Computed values

At the HSE06 ΔSCF on r²SCAN geometries level, a nearest-neighbor V_Te–H_i pair in zinc-blende CdTe (charge +1, atom: Cd with 1 H at 1.95 Å and 3 Te at 2.84 to 2.96 Å, 1.9 Å from the defect) (remark: such values missed their lab check, which had only other elements) shows a Cd 3d XPS chemical shift relative to the defect-free host of 0.44 eV.